* low-density a-InGaZnO4 model with ρ = 5.24 g·cm⁻³, In atom (bonded to 5 O; 3.65 Å from the defect) at an O vacancy (charge +2; the missing O was bonded to 2 In and 2 Zn; nearest metals Zn at 2.3 Å, In at 2.5 Å, Zn at 3.1 Å, Ga at 3.3 Å and In at 3.3 Å): LAK on r2SCAN geometries (remark: such values missed their lab check, which had only other elements; a learned potential made the glass) ¹¹⁵In C_Q -129 MHz